First-principles data

r2SCAN+rVV10 predicts that a monoclinic Y2Si2O7 (110)/trigonal HfSe2 (0001) stack has a work of interfacial separation of 0.362 J m-2, a shortest nearest-neighbour distance across the interface of 2.90 Å and an interface dipole barrier of 0.501 eV.
r2SCAN+rVV10 gives a bcc Na (110)/cubic TaN (100) stack, coincidence cell 2 a work of interfacial separation of 0.835 J m-2, a shortest nearest-neighbour distance across the interface of 2.51 Å and a contact potential across the interface of -0.165 eV.
r2SCAN+rVV10 gives a cubic BeSe (110)/trigonal ZrSe2 (0001) stack a work of interfacial separation of 0.210 J m-2, a shortest nearest-neighbour distance across the interface of 3.42 Å and an interface dipole barrier of -0.0943 eV.
r2SCAN+rVV10 gives a fcc Pd (100)/trigonal La2O3 (0001) stack, coincidence cell 3 (remark: this method failed a lab check: work of separation) a work of interfacial separation of 1.36 J m-2.
r2SCAN+rVV10 predicts that a hexagonal Pd2Si (11-21)/rhombohedral Ga2O3 (01-12) stack (remark: this method failed a lab check: work of separation) has a work of interfacial separation of 1.71 J m-2.
r2SCAN+rVV10 gives a B2 PrMg (110)/cubic Fe (110) stack a work of interfacial separation of 2.96 J m-2, a shortest nearest-neighbour distance across the interface of 2.64 Å and a contact potential across the interface of -1.60 eV.
r2SCAN+rVV10 predicts that a bilayer of AcTe3 (remark: this method failed a lab check: work of separation) has an interlayer separation energy of 0.339 J m-2.
r2SCAN+rVV10 gives a cubic TiN (100)/cubic CsCl (110) stack (remark: this method failed a lab check: work of separation) a work of interfacial separation of 0.424 J m-2.
r2SCAN+rVV10 predicts that I4/mcm Mo5Si3(100) on Pnma NiSi(001) has a work of interfacial separation of 4.11 J m-2, a shortest nearest-neighbour distance across the interface of 2.42 Å and a contact potential across the interface of -0.171 eV.
r2SCAN+rVV10 predicts that a hexagonal Ti5Si3 (10-10)/hexagonal WC (11-20) stack, coincidence cell 3 has a work of interfacial separation of 4.68 J m-2, a shortest nearest-neighbour distance across the interface of 2.06 Å and a contact potential across the interface of -0.768 eV.
r2SCAN+rVV10 predicts that Im-3m Na(110) on P63/mmc Zr(10-11) has a work of interfacial separation of 1.31 J m-2, a shortest nearest-neighbour distance across the interface of 3.30 Å and a contact potential across the interface of -0.947 eV.
r2SCAN+rVV10 predicts that an orthorhombic GeF2 (101)/hexagonal BN (0001) stack has a work of interfacial separation of 0.225 J m-2, a shortest nearest-neighbour distance across the interface of 3.14 Å and an interface dipole barrier of 0.283 eV.
r2SCAN+rVV10 gives P6/mmm BaAg5(10-10) on Fm-3m YSb(100) a work of interfacial separation of 1.09 J m-2, a shortest nearest-neighbour distance across the interface of 2.64 Å and a contact potential across the interface of 0.0573 eV.
r2SCAN+rVV10 predicts that Fd-3m CoCr2O4(100) on Fd-3m ZnCr2O4(100) has a work of interfacial separation of 5.93 J m-2, a shortest nearest-neighbour distance across the interface of 1.98 Å and an interface dipole barrier of -0.648 eV.
r2SCAN+rVV10 predicts that a cubic CoGa (110)/monoclinic NdS2 (010) stack (remark: this method failed a lab check: work of separation) has a work of interfacial separation of 1.36 J m-2.
r2SCAN+rVV10 gives Fe(110) on N-ended TaN(11−21) (ε-TaN structure) a work of separation (WoS) of 3.38 J m-2, an adhesion work (no more than twice the surface energy of the metal) of 3.38 J m-2, a contact angle (CA) of 79.1 degrees and an interlayer distance at the interface of 1.43 Å.
r2SCAN+rVV10 gives a rock-salt InTe (100)/cubic Y3Al5O12 (100) stack, coincidence cell 2 (remark: this method failed a lab check: work of separation) a work of interfacial separation of 0.809 J m-2.
r2SCAN+rVV10 predicts that a hexagonal Pd2Si (10-10)/orthorhombic HfSi (001) stack has a work of interfacial separation of 3.23 J m-2, a shortest nearest-neighbour distance across the interface of 2.32 Å and a contact potential across the interface of 0.932 eV.
r2SCAN+rVV10 predicts that a cubic ScB12 (100)/cubic MgAg (100) stack has a work of interfacial separation of 2.38 J m-2, a shortest nearest-neighbour distance across the interface of 2.17 Å and a contact potential across the interface of 1.57 eV.
r2SCAN+rVV10 gives a hexagonal CdSe (10-10)/trigonal CaIr2P2 (10-10) stack a work of interfacial separation of 1.14 J m-2, a shortest nearest-neighbour distance across the interface of 2.53 Å and an interface dipole barrier of 1.37 eV.
r2SCAN+rVV10 gives a hexagonal Pt2B (10-10)/orthorhombic GeS (100) stack (remark: this method failed a lab check: work of separation) a work of interfacial separation of 1.03 J m-2.
r2SCAN+rVV10 predicts that a rhombohedral MgTiO3 (0001)/hexagonal WSe2 (0001) stack has a work of interfacial separation of 0.422 J m-2, a shortest nearest-neighbour distance across the interface of 2.95 Å and an interface dipole barrier of 0.241 eV.
r2SCAN+rVV10 predicts that R-3m RbTmO2(10-14) on C2/m SrBi2O4(100) has a work of interfacial separation of 0.483 J m-2, a shortest nearest-neighbour distance across the interface of 2.53 Å and an interface dipole barrier of -0.392 eV.
r2SCAN+rVV10 gives a SiO2 (101) [P4_32_12]/rock-salt NaI (110) stack a work of interfacial separation of 1.18 J m-2, a shortest nearest-neighbour distance across the interface of 2.10 Å and an interface dipole barrier of 2.25 eV.
r2SCAN+rVV10 gives a cubic CaS (100)/tetragonal Sr2TiO4 (001) stack a work of interfacial separation of 1.41 J m-2, a shortest nearest-neighbour distance across the interface of 2.46 Å and an interface dipole barrier of 2.07 eV.
r2SCAN+rVV10 predicts that a cubic Fe (110)/orthorhombic MgB7 (010) stack (remark: this method failed a lab check: work of separation) has a work of interfacial separation of 2.69 J m-2.
r2SCAN+rVV10 gives a tetragonal TaP (101)/tetragonal LuPO4 (100) stack (remark: this method failed a lab check: work of separation) a work of interfacial separation of 1.32 J m-2.
r2SCAN+rVV10 predicts that an orthorhombic P (010)/orthorhombic Si2N2O (010) stack has a work of interfacial separation of 0.467 J m-2, a shortest nearest-neighbour distance across the interface of 1.74 Å and an interface dipole barrier of -0.447 eV.
r2SCAN+rVV10 predicts that a tetragonal Ti2N (210)/cubic TaN (100) stack has a work of interfacial separation of 4.48 J m-2, a shortest nearest-neighbour distance across the interface of 1.95 Å and a contact potential across the interface of 0.903 eV.
r2SCAN+rVV10 gives an orthorhombic MoO3 (100)/rhombohedral TlSbTe2 (01-12) stack a work of interfacial separation of 0.308 J m-2, a shortest nearest-neighbour distance across the interface of 2.86 Å and an interface dipole barrier of 1.61 eV.
r2SCAN+rVV10 predicts that a rock-salt TbAs (100)/fcc Ni (111) stack has a work of interfacial separation of 2.47 J m-2, a shortest nearest-neighbour distance across the interface of 2.39 Å and a contact potential across the interface of -1.00 eV.
r2SCAN+rVV10 predicts that a fcc Al (100)/tetragonal BiOI (001) stack, coincidence cell 2 (remark: this method failed a lab check: work of separation) has a work of interfacial separation of 0.259 J m-2.